Computed values

compound  system  method  remark  pair potential V(r) at r = 0.9 Å [eV]  pair potential V(r) at r = 1 Å [eV]  pair potential V(r) at r = 1.1 Å [eV]
an isolated pair of neutral Sb and Bi atoms  lowest electronic state found, relative to the separate atoms  scalar-relativistic ωB97M-V  not checked against measurements  593.7  376.8  241.0